{"formula": "scandium indium nitride (Sc2InN)", "sg": "Cmcm", "case": "(001)-oriented surface, 6.7-Å-thick slab", "xc": "hybrid DFT (HSE06)", "calculated bandgap [eV]": 0.00}
{"formula": "ScZr4In5 intermetallic", "sg": "P4/mmm", "case": "(101)-oriented surface, 9.3-Å-thick slab", "xc": "hybrid DFT (HSE06)", "calculated bandgap [eV]": 0.00}
{"formula": "zirconium titanium iodide (ZrTiI4)", "sg": "Cm", "xc": "TM", "remark": "doubtful: the gap is so narrow that the bands may be crossed or inverted", "calculated bandgap [eV]": 0.12}
{"formula": "Ir2In3 intermetallic", "sg": "P-3m1", "case": "(0001)-oriented surface, 11.0-Å-thick slab", "xc": "hybrid DFT (HSE06)", "calculated bandgap [eV]": 0.00}